{"formula": "Sr2AgZn2", "sg": "C2/m", "xc": "r2SCAN", "average atomic basin volume of strontium from Bader analysis [Å3]": 22.6, "average atomic basin volume of silver from Bader analysis [Å3]": 32.0, "average atomic basin volume of zinc from Bader analysis [Å3]": 31.6}